DFT results

PBE+D3(BJ) gives In2AlGaO6 (Cm) (remark: doubtful) a hole mass (harmonic mean over directions) of 3.880 m_e. PBEsol+D3(BJ) gives a two-dimensional structure of bismuth telluroiodide (P3m1) (number of layers: 3) a hole mass (harmonic mean over directions) of 0.890 m_e. PBE predicts that Be2Zn3Se2Te3 (Cm) has a hole mass (harmonic mean over directions) of 0.279 m_e. LDA predicts that ordered W0.5Mo0.5Se2 (Pmma) has a hole mass (harmonic mean over directions) of 0.857 m_e. LDA gives ScCdInO4 (R3m) a hole mass (harmonic mean over directions) of 2.019 m_e, a shear modulus (Hill average) of 37.99 GPa, a Young's modulus (Hill average) of 105.6 GPa, an elastic constant C11 of 227.8 GPa and an elastic constant C12 of 152.3 GPa. revTPSS gives Yb4SO3 (Pm-3m) a hole mass (harmonic mean over directions) of 0.466 m_e and an energy of mixing from YbO and YbS in the Fm-3m structure of 323.0 meV/atom. PBE+D4+U predicts that Zn8SeS6O (F-43m) has a hole mass (harmonic mean over directions) of 0.402 m_e. LDA+U gives ordered SnZr0.5Ti0.5O3 (P4mm) a hole mass (harmonic mean over directions) of 0.463 m_e. PBEsol gives HfSn2N4 (P2_1/m) (remark: doubtful) a hole mass (harmonic mean over directions) of 1.633 m_e. PBE+D3(BJ) predicts that a sheet of Sb2SSeTe (P21/m) (2 layers) has a hole mass (harmonic mean over directions) of 1.101 m_e. PBEsol gives ordered Hf0.5Zr0.5STe0.25Se0.75 (P1) a hole mass (harmonic mean over directions) of 1.721 m_e. PBE predicts that Sc2Ge4TaNbO16 (C2) (remark: doubtful) has a hole mass (harmonic mean over directions) of 2.844 m_e. PBEsol gives SrPbTi2O6 (Fm-3m) (remark: doubtful) a hole mass (harmonic mean over directions) of 1.355 m_e. PBE+D3 predicts that a sheet of monoclinic InSe (C2/m) (2 layers) has a hole mass (harmonic mean over directions) of 4.663 m_e. rev-vdW-DF2 predicts that Sn3PtSe8 (C2/m) has a hole mass (harmonic mean over directions) of 0.300 m_e. PBE+D3(BJ) predicts that a two-dimensional structure of ordered In0.5Ga0.5Se (Cm) (number of layers: 2) has a hole mass (harmonic mean over directions) of 2.366 m_e. PBEsol predicts that Al4BSbAs4 (Imm2) has a hole mass (harmonic mean over directions) of 0.217 m_e and an energy of mixing from Al4BSb5 and Al4BAs5 in the Imm2 structure of -26.62 meV/atom. PBEsol predicts that ordered Mg0.2Zn0.8S0.8Se0.2 (R3m) has a hole mass (harmonic mean over directions) of 0.404 m_e. PBE+D3(BJ) predicts that a two-dimensional structure of ordered InTe0.5Se0.5 (R3m) (1-layer slab) has a hole mass (harmonic mean over directions) of 0.222 m_e. rev-vdW-DF2 predicts that Sn3SSe5 (P31m) has a hole mass (harmonic mean over directions) of 0.642 m_e. PBEsol+D3(BJ) predicts that a two-dimensional structure of ordered Mg0.5Zn0.5I2 (P2/m) (1-layer slab) has a hole mass (harmonic mean over directions) of 0.503 m_e. LDA predicts that 2H-molybdenum ditelluride (P6_3/mmc) has a hole mass (harmonic mean over directions) of 1.505 m_e. PBE gives Ba3SrZr4O12 (Im-3m) (remark: doubtful) a hole mass (harmonic mean over directions) of 1.285 m_e. PBEsol gives ordered Sc0.6Al0.4N (C2/m) a hole mass (harmonic mean over directions) of 0.419 m_e. LDA gives HfSnGe2O8 (P-1) a hole mass (harmonic mean over directions) of 1.568 m_e and an energy of mixing from HfSn3O8 and HfGe3O8 in the C2/m structure of 9.338 meV/atom. PBE+D3(BJ) predicts that a two-dimensional structure of WSSe (Imm2) (number of layers: 2) has a hole mass (harmonic mean over directions) of 1.044 m_e. PBE gives BaCa2F6 (Immm) (remark: doubtful) a hole mass (harmonic mean over directions) of 3.515 m_e. PBE+D3(BJ) predicts that a two-dimensional structure of Hf2ZrS2Se4 (Cm) (1-layer slab) has a hole mass (harmonic mean over directions) of 0.193 m_e. PBE+D4 gives selenium disulfide (C2) a hole mass (harmonic mean over directions) of 0.399 m_e. r²SCAN+D4 predicts that CaH4CdO4 (P2/m) (remark: doubtful) has a hole mass (harmonic mean over directions) of 1.264 m_e. PBEsol predicts that LaLuTaNbO8 (P2) has a hole mass (harmonic mean over directions) of 1.906 m_e, a highest zone-centre vibration of the computed cell of 792.2 cm⁻¹ and an energy of mixing from Lu2TaNbO8 and La2TaNbO8 in the P2 structure of 17.42 meV/atom. LDA predicts that ordered Sn0.75Ge0.25SSe (P3m1) has a hole mass (harmonic mean over directions) of 0.796 m_e.